Simulation summary

[HSE06] monoclinic HfO2 [P21/c], Lu on Hf's site next to interstitial Cu, charge -1, spin 1/2, about C1 symmetry, nucleus: Cu with 4 O at 1.96 to 2.34 Å, 3 Hf at 2.59 to 2.74 Å and 1 Lu at 2.64 Å, part of the defect and with the most spin (remark: this charge is never the stable one): net spin on the atom (in its Voronoi cell) = 0.264 electrons, net s spin on the atom (in its PAW sphere) = 0.072 electrons, net p spin on the atom (in its PAW sphere) = 0.033 electrons, net d spin on the atom (in its PAW sphere) = 0.013 electrons
[PBEsol on HSE06 geometries] wurtzite GaN [P63mc], interstitial W, charge +1, spin 1/2, about Cs symmetry, nucleus: Ga with 4 N at 1.88 to 1.96 Å, 3.51 Å from the atom with the most spin (remark: the isotropic part lacks core polarization): isotropic ⁶⁹Ga hyperfine coupling a = 71.6 MHz, axial ⁶⁹Ga hyperfine coupling b (A∥ = a + 2b) = 3.18 MHz
[r2SCAN] interstitial N at the Σ11 (113)[1-10] symmetric tilt grain boundary in fluorite NiSi2, one solute atom per 0.72 nm² (remark: not checked against measurements; may depend strongly on the coverage; the cut leaves faces that lie above the crystal's plain ones): Rice-Wang change in the work of separation per solute atom (negative if embrittling) (solute left where the cleavage finds it) = -0.43 eV, change in the work of separation per area (solute left where the cleavage finds it) = -0.10 J/m²
[RPBE//r2SCAN+rVV10] pristine InAs(110) surface, etch step *InCl + Cl2(g) → *InCl-Cl + Cl (on 1 As), where Cl is shared with In (Cl2 splitting its Cl-Cl bond; once the site has reacted with 1 Cl2), A = 1.57 nm² per surface cell (remark: not checked against measurements): adsorption energy before reaction (negative if bound) = 0.10 eV, reaction energy (from the separated reactants to the product) = -1.71 eV
[HSE06] CuAu-ordered GaAlAs2 [P-4m2], interstitial Co, an ordered alloy (remark: this charge state isn't settled): distance from the Co atom to its nearest neighbour, Ga (charge +1) = 2.55 Å
[harmonic transition-state theory on rev-vdW-DF2] Cp2MoH2(ads) → CpMoH2(ads) + Cp(ads) on Mo(321) with 10.8 H/nm² preadsorbed, lateral cell area: 1.67 nm² (remark: this method missed its lab check on clean surfaces' barriers; may be too fast, as any rise to the separated fragments isn't counted): log10 of the reaction probability per collision from the gas (300 °C, if the layer doesn't block it) = 0.0
[PBEsol on r2SCAN geometries] dititanium nitride [P42/mnm], Sc diffusion by exchange with a vacancy, substitutional on the Ti site, paired with a Ti vacancy, chemical potentials limited by the elemental phases or spontaneous vacancy formation, competing compounds neglected (remark: the same calculation in r2SCAN missed its lab check; diffusion in real samples may be far faster): activation energy of diffusion with equilibrium vacancies (Ti-rich) = 6.38 eV, activation energy of diffusion with equilibrium vacancies (N-rich) = 4.17 eV
[r2SCAN with HSE06 band edges] ordered Mg0.125Zn0.875Se [F-43m], Mo at an interstitial site (Mo_i), chemically ordered alloy, growth conditions giving the lowest formation energy, Δμ(Mo) = 0 eV with respect to elemental Mo (remark: a lower state may be missing; an unsure finite-size correction; not checked against measurements): formation energy with Fermi level at valence band top (charge +4) = 1.29 eV, formation energy with Fermi level at valence band top (charge +3) = 0.52 eV
[HSE06-D3(BJ)//r2SCAN+rVV10] bulk crystalline MgCl2 [R-3m], etch reaction MgCl2(s) + PF3(g) → MgCl2(PF3)(g) (remark: only r2SCAN+rVV10 has a lab check's verdict): overall reaction energy per atom removed = 2.44 eV
[r2SCAN] amorphous phase of In-Ga-Zn-O with 2:1:1 cation stoichiometry, 15 O atoms (those within 4 Å of the defect) at interstitial H (charge -1; as H on metal; nearest metals In at 1.8 Å, Ga at 1.9 Å, Ga at 2.7 Å, Ga at 3.2 Å and In at 3.2 Å) (remark: not checked against measurements; a learned potential made the glass; the structure isn't a minimum in HSE06; usually not the lowest form at this charge; includes a lasting rearrangement of the glass; without the cell's charged background, about 0.2 eV higher per unit of positive charge): mean initial-state O 1s binding-energy shift (relative to the same atoms without the defect) = -0.14 eV
[r2SCAN+rVV10] anatase TiO2:In,P (1 In and 1 P at Ti sites, 16-formula-unit cell), min-energy config. found, stress = 0, SG Pm (remark: not checked against measurements): mean bond length of Ti = 1.938 Å, shortest bond of Ti = 1.777 Å, effective coordination number of Ti = 5.7, largest displacement of Ti from its ideal site = 0.16 Å, mean bond length of In = 2.098 Å, shortest bond of In = 2.025 Å
[rev-vdW-DF2] the reaction CH3OH* → CH3* + OH* on Ru(0001) precovered with 5.9 Cl per nm², 1.02 nm² cell (remark: not checked against measurements): reaction energy (each species adsorbed separately) = -0.01 eV
[HSE06 ΔSCF on r2SCAN geometries] amorphous In-Zn-O with In:Zn = 1:3, O atom (neighbours Zn at 1.90 Å (which has 4 O), Zn at 1.94 Å (4 O), Zn at 1.98 Å (4 O), Zn at 2.25 Å (5 O); 2.56 Å from the defect) at interstitial H (charge -1; as H on metal; nearest metals In at 1.8 Å, Zn at 2.5 Å, Zn at 2.6 Å, Zn at 2.7 Å and Zn at 3.2 Å) (remark: not checked against measurements; a learned potential made the glass; usually not the lowest form at this charge; without the cell's charged background, about 0.2 eV higher per unit of positive charge): core-level O 1s binding-energy shift (relative to its element's mean in the defect-free film) = -0.74 eV
[r2SCAN] InSb (F-43m) with Te on 6.25% of the Sb sites (9.0×10²⁰ cm⁻³), periodic array of neutral dopants, at the undoped r2SCAN+rVV10 lattice, no spin-orbit coupling (remark: not checked against measurements; the sampled k-points may miss some valleys): Fermi level above the conduction band edge (undoped host with as many electrons in jellium) = 1.076 eV
[HISS] a Ge dangling bond (backed by two Si and one Ge) with added H near the interface of SiO2 on relaxed Si0.5Ge0.5(001), 0.6 Å into the Si0.5Ge0.5 from interface 2 (remark: one site in one model; a lower structure may be missing; the same calculation in HSE06 missed its lab check): passivation reaction energy (negative if exothermic) exchanging atoms with H2 molecules (Fermi level at mid-gap of Si0.5Ge0.5) = -0.98 eV
[HSE06-D3(BJ)//r2SCAN+rVV10] hydroxylated m-ZrO2 ((-111)) with surface densities of 2.3 terminal OH, 2.3 bridging OH and 2.3 H2O per nm², reaction O-H* + ZrCp(NMe2)3 → O-Zr(C5H5)(NMe2)2* + HNMe2 (first ligand exchange), lateral cell area of 1.33 nm² (remark: not checked against measurements): adsorption energy before reaction (negative if bound) = -1.25 eV, reaction energy (from the separated reactants to the separated products) = -1.83 eV, reaction energy (from the separated reactants to the separated products, at the best site found) = -1.89 eV, reaction energy (from the separated reactants to the adsorbed products, before desorption) = -1.46 eV